DFT results

Formula  Symmetry  Functional  Result
cadmium indium gallium telluride (CdInGaTe4)  I-4  G0W0 from r2SCAN  min. Eg^dir (G0W0, r2SCAN start) 2.10 eV; minimum direct gap minus fundamental gap from G0W0 on top of r2SCAN 0.00 eV
Na-Sn-Bi compound Na3Sn2Bi  P4/mmm  r2SCAN+rVV10, for the best-conducting or the mean polarisation  lowest plasmon resonance energy (max-conductivity or avg. polarization) 3.56 eV
GaNH2  P-3m1  DFT-r2SCAN  r2SCAN high-frequency relative permittivity 3.44
PtGeTe  P213  DFT-HSE06  calculated Eg (direct) 0.90 eV